Simulation summary

Crystal	Symmetry	Case	Theory	Remark	Result
Mg2Pb2SnS5	R3m	(11-20) surface, 3.9 Å film	HSE06	-	electron affinity 2.50 eV
Sb4Se3Te3	Immm	(010) surface, 12.1 Å film	HSE06	-	density of states within about 0.2 eV of the Fermi level 0.398 states/eV per atom
CaLaZnIn (110) surface	F-43m	thickness t = 5.3 Å	vdW-DF3-opt1	-	density of states within about 0.2 eV of the Fermi level 0.776 states/eV per atom
RbAlF2Cl2	P4/mmm	-	r²SCAN	-	elastic constant C44 34.25 GPa; Poisson's ratio (Hill average) 0.235; longitudinal speed of sound in a polycrystal 5.838 km/s; transverse speed of sound in a polycrystal 3.434 km/s; elastic Debye temperature 423.9 K
GaAlAsSb (010) surface	Pmc2_1	thickness t = 21.6 Å	HSE12s	-	calculated smallest direct gap 0.915 eV
Pd4Cu3As	I4/mmm	neutral As vacancy, 32-atom cell	GGA-PBEsol	-	density of states within about 0.4 eV of the Fermi level 0.390 states/eV per atom
HgZn4S2Te3	Cm	-	PBE0	-	calculated widest gap near the Fermi level 1.886 eV; calculated gap between filled and empty levels 1.886 eV
AlGaN2 (11-20) surface	P3m1	thickness t = 4.7 Å	GGA-PBEsol	-	electron affinity 3.91 eV
Fe3Al (0001) surface	P6_3/mmc	thickness t = 10.3 Å	BLYP	-	density of states within about 0.2 eV of the Fermi level 0.861 states/eV per atom; spin polarisation near the Fermi level -45.77 %; largest spin moment on one atom 2.394 μB
FeCuAl (100) surface	P4/nmm	thickness t = 5.8 Å	r²SCAN	-	mean distance to the nearest neighbour 2.433 Å; distance between the film's outermost nuclei 4.390 Å; shortest distance between two atoms 2.371 Å
RaTe	Fm-3m	-	N12-SX	-	calculated band gap 2.64 eV
DyTi2In4	I4/mmm	-	PET-OMat-S (machine-learned potential)	-	bulk modulus 74 GPa
Ag2CuSnSe4	I-4	-	GAM	-	density of states within about 0.2 eV of the Fermi level 0.676 states/eV per atom
Hf8Al (001) surface	I4/mmm	thickness t = 6.4 Å	GGA-PBEsol	-	work function 3.91 eV
V4Cr2Mn3 (10-10) surface	P-3m1	thickness t = 13.9 Å	r²SCAN	-	surface energy 3.60 J/m2
La2Fe4AsPN2	Amm2	-	PBEsol+DMFT	-	largest lasting moment of a d shell in the paramagnet 1.812 μB; largest instantaneous moment of a d shell 2.396 μB; mass enhancement of the quasiparticles 3.633
Zr4Pt2Pd2Al3Ga	Imm2	-	HSE06	-	density of states within about 0.4 eV of the Fermi level 0.506 states/eV per atom
FrCuO (100) surface	Cmcm	thickness t = 12.2 Å	HSE06	-	calculated band gap 1.66 eV
CuSe2Cl	P2_1/c	2D form, 5 monolayers	HSE06+D3(BJ)	-	ionization energy 6.39 eV
Zr2TiO6	P42/mnm	(100) surface, 9.5 Å film	HISS+SOC	-	calculated smallest direct gap 5.491 eV
Ga6Al2NP7	Pm	neutral Ga-site vacancy (site 6 of 6), pure-element reservoirs, 32-atom supercell	r2SCAN+D4	-	formation energy 4.94 eV
LiCaSb (001) surface	Pnma	thickness t = 16.4 Å	HSE06	-	electron affinity 1.64 eV
Ti2VSi2Ge (100) surface	Cmmm	thickness t = 10.6 Å	GGA-PBEsol	-	surface energy 1.72 J/m2
SrMg6Zn4	P-6m2	neutral Mg-site vacancy (11-fold site), pure-element reservoirs, 33-atom supercell	optB88-vdW	doubtful: it includes the strain energy of another functional's geometry	formation energy 1.34 eV
Zr4Ta2C5	C2/m	-	r²SCAN	-	lattice constant a 5.708 Å; lattice constant b 9.755 Å; lattice constant c 5.693 Å; density 8.829 g/cm³; mean distance to the nearest neighbour 2.228 Å; β of the conventional cell 111.0 °
InNbO4	P2/c	(010) surface, 11.6 Å film	MACE-MPA-0 (machine-learned potential)	-	surface energy 0.74 J/m2
full-Heusler FeCo2Ga	-	Al incorporated on the Ga sublattice, 1/8 substitution	GGA-PBEsol	-	density of states within about 0.4 eV of the Fermi level 0.477 states/eV per atom; spin polarisation near the Fermi level -8.16 %; net spin moment of the cell 40.04 μB; largest spin moment on one atom 2.781 μB
In4Al3As7	Imm2	neutral Al on the As site (next to 1 Al and 3 In), calculated in a cell of 28 atoms	r²SCAN	-	mean outward shift of the defect site's first shell of neighbours 0.050 Å; largest shift of a host atom 0.179 Å
Cu2ZnSnS4	I-4	Lu substituting for Sn, 1 in 4	r²SCAN	-	calculated widest gap near the Fermi level 0.642 eV; calculated gap between filled and empty levels 0.000 eV
CaLa2HfO6	R3	-	HSE06	-	calculated widest gap near the Fermi level 6.062 eV; calculated gap between filled and empty levels 6.062 eV
Na2LiTlCl6	R3	neutral Tl-site vacancy, pure-element reservoirs, 40-atom supercell	GGA-PBEsol	-	formation energy 5.48 eV
BaAl2Si2 (101) surface	I4/mmm	thickness t = 12.0 Å	SOGGA	-	density of states within about 0.2 eV of the Fermi level 0.368 states/eV per atom